DFT results

We ran MS-B86bl on the barium strontium mercury germanide BaSrHgGe (P-43m) (remark: doubtful: it includes the strain energy of another functional's geometry) and found that its configurational energy (F-43m ordering taken as zero) is 60.22 meV/atom.

When the calcium titanium oxide Ca4Ti3O10 (I4/mmm) (pressurized to 5 GPa) is calculated with hybrid DFT (HSE06), the calculated E_g^dir is 3.889 eV.

When Mn5Rh intermetallic (P4/mmm) is calculated with PBEsol+SOC, the calculated bandgap energy is 0.00 eV.

When Zr2TiVS8 (P-3m1) is calculated with SCAN (remark: doubtful: it includes the strain energy of another functional's geometry), the E_form is -1.52 eV/atom.